Calculated properties

Sr2CrO5 (C2/m) by r2SCAN meta-GGA => electrons per atom (filled shells, Cr 3d) 3.9, band centre from the valence band top (filled shells, Cr 3d) -5.54 eV, electrons per atom (filled shells, O 2p) 4.9, band centre from the valence band top (filled shells, O 2p) -3.32 eV
GdCoAl4Si2 (P4/mmm) by r2SCAN meta-GGA => electrons per atom (filled shells, Gd 5d) 2.2, band centre from the Fermi level (filled shells, Gd 5d) -3.40 eV, electrons per atom (filled shells, Gd 4f) 7.1, band centre from the Fermi level (filled shells, Gd 4f) -5.77 eV, electrons per atom (filled shells, Co 3d) 8.1, band centre from the Fermi level (filled shells, Co 3d) -1.99 eV